Compound, Space group, Case, Method, Calculated VBM–CBM gap [eV]
AuCu2Al, F-43m, -, r²SCAN+rVV10, 0.0
B2 RuGa, Pm-3m, -, HSE06, 0.0
La2TiZnAs2O2, P-4m2, -, LDA, 0.0
In2GaAlO6, Cm, (010)-plane biaxial strain: +1%, GW (G0W0@PBE), 3.2
TaNb3Pt2Si4, Cm, with the lattice vectors of TaNb3Ni2Si4, r²SCAN+rVV10, 0.0
Li3Ge, Fm-3m, -, SCAN+rVV10, 0.0
Tilden's reagent (NOCl), Pnma, -, evGW0@r²SCAN, 3.6
Ti8Co7Ir, I4/mmm, -, HSE06, 0.0
V2RuIrRh8, C2/m, +1.2% shear strain between [100] and [010], PBEsol, 0.0
Fe3Ga, Pm-3n, -, r2SCAN, 0.0
B2SbAs, Cm, "Cm ordered phase, 56% dissimilar pairs", evGW0@PBEsol, 1.2
RhPt2Cu4Ni, I4/mmm, (001)-plane biaxial strain: -0.5%, r²SCAN+SOC, 0.0
ZrVNbSb, I4/mmm, -, HSE06, 0.0
Cr2FePt9, P4/mmm, -, HSE12, 0.0
Ta2P2SO, P-1, -, BEEF-vdW, 0.0
La2Pt2O7, Fd-3m, -, HSE06, 2.5